| compound | case | method | result |
|---|---|---|---|
| initial TS of Si–Si bond oxidation in Si(SiH₃)(OH)₂–SiH₃ (silicon cluster model) by HO₂⁻ in aqueous solution | 2 further explicit waters, etchant at 1 mol/L, multistep oxidation; at this point: Si-O forms | B3LYP-D4/C-PCM | internuclear distance of the scissile Si–Si bond to the leaving group 2.353 Å; magnitude of the imaginary frequency ν‡ 55 cm⁻¹; bond-forming Si–O distance 2.376 Å; forming bond–leaving group bond angle 77 deg |
| the second intermediate in the aqueous cleavage of the Si-Si bond of Si(OH)2-Si on an edge of a ten-atom cage cut from silicon and capped with H, as on a (100) face (a cluster model of silicon) by F⁻ with NH4⁺ | 3 further explicit waters, etchant at 1 mol/L, its parts already together, associative path; at this point: with the bond broken and a new group on the center | B3LYP-D4/C-PCM | internuclear distance of the scissile Si–Si bond to the leaving group 4.115 Å; length of the new Si-F bond 1.631 Å; ∠(new ligand–central atom–leaving group) 146 deg |